Q: What does hybrid DFT (HSE06) give for NaLaRe2O6 in Pmc2_1?
A: The V/N is 12.1 Å³ per atom.

Task: estimate the r2SCAN+rVV10 result for TiRu2P3 in C2/m.
Answer: V/N 14.5 Å³ per atom

Task: estimate the r2SCAN+rVV10 result for Bi2RuO7 in P2_1.
Answer: calculated direct band gap 0.79 eV

Task: estimate the DFT (r2SCAN) result for a (11-23)-oriented surface of Hf2Mn3Si in P6_3/mmc.
Answer: γ_surf 2.28 J/m²